First-principles data

At the HSE06 level, F2H12Mg7 in C2/m shows a computed least direct gap of 5.66 eV, a density of 1.66 g/cm³ and an energy above competing phases of 16 meV/atom.